Computed values

crystal  system  theory  remark  Cartesian harmonic force constant k coupling the two atoms along their bond [eV/Å²]  proportion of the band due to the named motion [%]
amorphous InGaZnO4 with 6.9 OH per nm²  band of the Al-O stretch of O bonded to Al and two Zn (one mode per cell) at the reacting site after the step O-AlCl2* + H2O → O-AlCl(OH)* + HCl (earlier: AlCl3 monomer binds at O-H and loses Cl as HCl), 1.2 nm² cell  r2SCAN+rVV10  one small patch, and a learned potential made the glass; noisy force constants; the product may have lower forms  18.4  65